Computed values

When Rh2O3(II)-type Fe2O3 in Pbcn (-2.25% biaxial strain in the (100) plane, other dimensions held) is calculated with GGA-PBEsol, the near-Fermi-level density of states (DOS, window half-width ≈ 0.4 eV) is 0.753 states/eV per atom, the spin polarization near the Fermi level is -77.28 % and the max. atomic spin moment m_s is 0.934 Bohr magnetons. In experiments on unstrained Fe2O3 (α, corundum, R-3c), the ordered moment is 5 μB (for Fe).